Calculated properties

| Compound | Case | Theory | Average bond distance of Sr to its bonded neighbors [Å] |
|---|---|---|---|
| HfO₂:Sr (Pca2₁, 3.12% cation-site substitution, 1.56% of O sites vacant for charge balance) | (001) film at +2% biaxial strain, one quasi-random Hf31SrO63 cell | r2SCAN+rVV10 | 2.456 |